r2SCAN meta-GGA run on Hf3V2O8 [No. 13] finished: net moment = 0.00 μB/atom
r2SCAN meta-GGA run on CoPd2H2 [No. 166] finished: net moment = 0.00 μB/atom
r2SCAN meta-GGA run on Ag3ScZrTe5 [No. 11] finished: net moment = 0.00 μB/atom
r2SCAN+rVV10 run on MgAuInS2 [No. 12] finished: net moment = 0.00 μB/atom
r2SCAN meta-GGA run on VCoP2 [No. 164] finished: net moment = 0.00 μB/atom
r2SCAN meta-GGA run on KTa10W40Te10 [I4/m] finished: net moment = 0.00 μB/atom
r2SCAN meta-GGA run on LaNi3Sb2O12 [P-3] (remark: the magnetic order is undecided) finished: net moment = 0.17 μB/atom
r2SCAN+rVV10 run on BiAsTeSe2 [No. 160] finished: net moment = 0.00 μB/atom
r2SCAN+rVV10 run on ZrCoNi2P [Pmmn] (remark: the magnetic order is undecided) finished: net moment = 0.39 μB/atom
r2SCAN meta-GGA run on CrFeGe [No. 57] finished: net moment = 0.00 μB/atom
r2SCAN meta-GGA run on CoNi2Ge2 [Pnma] finished: net moment = 0.00 μB/atom
r2SCAN meta-GGA run on CaHg3As6O18Br2 [P1] finished: net moment = 0.00 μB/atom